Simulation summary

anatase-type SnO<sub>2</sub> (-3% uniaxial strain parallel to [110]) was studied in GGA-PBE, where its strain-induced change in total energy equals 3.884 meV atom⁻¹ and its uniaxial stress (tension positive) equals -2.781 GPa.
Al<sub>6</sub>As<sub>5</sub>Sb (Cm, #8) was studied in GGA-PBEsol, where its orientationally averaged effective hole mass (harmonic average) equals 0.274 m_e.
Ag2CaNI (P4/mmm) was studied in GGA-PBE, where its c<sub>44</sub> equals 24.48 GPa.
Within CHGNet 0.3.0 (machine-learned potential), manganese titanium tin oxide (MnTi<sub>2</sub>SnO<sub>6</sub>) (R3, #146) (biaxially strained by +2% in the (0001) plane, cell otherwise fixed) is found to have a strain-induced change in total energy of 7.695 meV atom⁻¹ and a direction-averaged in-plane stress σ<sub>ip</sub> (positive for tension) of 4.873 GPa.
yttrium scandium nitride (YSc<sub>2</sub>N<sub>3</sub>) (Cmcm, #63) was studied in r²SCAN, where its computed bandgap equals 0.91 eV.
Within RPBE, Fe2BSb (P21) is found to have a DOS within ~0.2 eV of E<sub>F</sub> of 0.562 states/eV per atom, a spin polarisation of the electronic states near the Fermi level of -43.97 % and a highest spin moment of any atom of 2.483 μB.
Within GGA-PBEsol, zinc oxide (ZnO) (F-43m, #216) (+1.5% uniaxial strain parallel to [111]) is found to have a length of lattice vector a of 4.568 angstrom, a D<sub>calc</sub> of 5.674 g/cc, a mean distance to the closest neighbouring atom of 1.978 angstrom, a d<sub>min</sub>(Zn–first shell) of 1.978 angstrom, a longest center-to-vertex distance in the Zn coordination polyhedron of 1.979 angstrom and an average Poisson strain of -0.462 %. Experimentally, unstrained ZnO (P63mc) has a density of 5.66 g/cm³ (300 K). Experimentally, unstrained ZnO (zinc-blende, F-43m) has a = 4.47 Å.
ilmenite MgSnO<sub>3</sub> was studied in GGA-PBEsol, where its bulk elastic modulus equals 151 GPa.
magnesium copper phosphide (MgCuP) (Pnma, #62) (+2% equibiaxial strain in (100)) was studied in PBE+D3 (remark: doubtful: the gap is so narrow that the bands may be crossed or inverted), where its computed minimum direct energy gap equals 0.575 eV.
Within rev-vdW-DF2, TeMo3O12 (Pm) is found to have a mean atomic volume of 12.5 A^3/atom.
Within GGA-PBE, magnesium iron boride (Mg<sub>3</sub>FeB<sub>8</sub>) (Cmmm, #65) is found to have a net spin moment of 0.11 μ_B/atom.
cesium silver lead bromide (CsAgPb<sub>2</sub>Br<sub>6</sub>) (P4/mmm, #123) was studied in GGA-PBEsol, where its orientationally averaged effective hole mass (harmonic average) equals 0.367 m_e.